When SnSi2Ge in R3m is calculated with GGA-PBE, the energy of mixing from SnSi3 and SnGe3 in the R3m structure is 19.76 meV/atom.